{"compound": "Mn2PtGe", "space_group": "P4/mmm", "method": "r²SCAN", "manganese 3d density of states at the Fermi energy per eV per manganese atom": 0.38, "platinum 5d density of states at the Fermi energy per eV per platinum atom": 0.28, "germanium 4s density of states at the Fermi energy per eV per germanium atom": 0.054, "germanium 4p density of states at the Fermi energy per eV per germanium atom": 0.33}
{"compound": "KZn4Sb3O12", "space_group": "R3", "method": "r²SCAN", "electron occupation of the 3p subshell per potassium atom": 6.0, "centroid of the occupied K 3p PDOS (E_VBM = 0) [eV]": -11.16, "electron occupation of the 3d subshell per zinc atom": 9.9, "centroid of the occupied Zn 3d PDOS (E_VBM = 0) [eV]": -3.89, "electron occupation of the 5s subshell per antimony atom": 0.7, "centroid of the occupied Sb 5s PDOS (E_VBM = 0) [eV]": -8.01}